r²SCAN run on BAl2InSb2As2 in P2 finished: ΔH_mix relative to BAl3Sb2As2 (Cmm2) and BIn3Sb2As2 (Cmm2) = 12.38 meV atom⁻¹